Simulation summary

When Hf randomly substituted for Al in intermetallic Al3Hf (I4/mmm) (D022 structure, 6.2 per 100 lattice sites, or 8% of the Al sites) is calculated with DFT (PBEsol), the smallest nearest-neighbour separation between hafnium atoms is 2.88 angstrom, the d_min(Hf–Al) is 2.70 angstrom and the smallest nearest-neighbour separation between aluminum atoms is 2.66 angstrom.
When gaseous CrO2Cl(NH2)⁻ (doublet, anion of: amidochlorodioxochromium) is calculated with ωB97X-D3(BJ), the smallest N–Cr–O bond angle is 108 degrees, the largest N–Cr–O bond angle is 110 degrees and the O–Cr–O angle is 117 degrees.
When an O vacancy holding one H in amorphous In-Ga-Zn oxide (In:Ga:Zn = 1:2:1) (mean over sites) is calculated with DD-PBE0 + transition-state theory with r2SCAN prefactors (remark: a learned potential made the glass; not checked against measurements; in r2SCAN it would probably ionise first at some sites), the log10 k_hop(100 °C) in s⁻¹, minimum-Ea transfer of H from a metal cation to a lattice oxygen giving OH, charge state +1 is -3.7, the log10 k_hop(250 °C) in s⁻¹, minimum-Ea transfer of H from a metal cation to a lattice oxygen giving OH, charge state +1 is 1.2 and the log10 k_hop(400 °C) in s⁻¹, minimum-Ea transfer of H from a metal cation to a lattice oxygen giving OH, charge state +1 is 3.9.
We ran PBEsol on r2SCAN+rVV10 geometries on a polar o-phase (Pca21) HfO2 (001) film with 6 layers of metal ions and vacuum on both sides (polar axis c, 1×2 cell, with 2 × (OH⁻ added on the positive face and H⁺ added on the negative face), doped with 1 N for O and 1 F for O per 52 Å² cell, dopants in the middle layers) (remark: not checked against measurements) and found that its solution energy (taking up HF and NH3 and giving off H2O) is 1.691 eV per N.
When Co_Si at the (110) twin boundary of MnP-type NiSi (one solute atom per 0.68 nm²) is calculated with DFT (r2SCAN) (remark: not checked against measurements; the fracture surfaces are metastable), the solute-induced change in the work of separation per solute atom in the Rice-Wang model, solute staying where cleavage leaves it (negative = embrittling) is 0.43 eV, the ΔW_sep per unit area, no solute redistribution after cleavage is 0.10 J/m² and the surface binding energy of the solute with respect to a substitutional site in bulk NiSi, solute left in place on cleavage, negative for binding is -0.40 eV.
We ran r2SCAN with HSE06 band edges on an interstitial C atom in rhombohedral yttrium oxyfluoride (R-3m) (remark: a lower state may be missing; such peaks were too low in GaN) and found that its PL band maximum ħω_max for radiative capture of a CBM electron in charge state +2 is 2.09 eV.
We ran DFT (PBEsol) on the Cu vacancy on Al-terminated C2/m CuAl(11-1) (top atoms shifted to the lowest form found in the cut's own cell, cell with β = 125°) (remark: the same calculation in r2SCAN missed its lab check on pure metals' adatoms; its lowest form is Al vacancy plus Al on Cu's site; a lower path may exist; this form of the face wouldn't be stable in equilibrium) and found that its energy barrier to migration parallel to [1-10] is 1.33 eV, its TS energy along [1-10] relative to the unreconstructed defect is 0.79 eV, its migration energy Em for motion across [1-10] is 1.95 eV and its TS energy across [1-10] relative to the unreconstructed defect is 1.41 eV.
We ran DFT (PBEsol) on layered perovskite Sr3Ti2O7 (Ruddlesden-Popper type) with Pb occupying 1 of the Sr sites in every 2 formula units (stress-free, space group P1, the ideal Ruddlesden-Popper cell's axes a ≤ b) (remark: not checked against measurements; the cell is polar, so this may be a frozen ferroelectric's response; includes local shifts around the defects) and found that its formal-charge ionic polarization is 7.6 μC/cm².